Simulation summary

Crystal & Space group & Method & Remark & Result \\
\hline
La5PtGa2 & Pbam, #55 & r2SCAN & - & absorption of a small sphere in water (400 to 700 nm) 23 μm²/μm³; absorption of a small sphere in water (700 to 1350 nm) 5.1 μm²/μm³ \\
LaCuPF & P4/nmm, #129 & r2SCAN & metallic, and in good metals electrons carry most of the heat & bulk over shear modulus 1.83; longitudinal sound speed 5.52 km/s; transverse sound speed 3.11 km/s; mean sound speed 3.46 km/s; Debye temperature 404 K; minimum lattice thermal conductivity 1.0 W/(m K) \\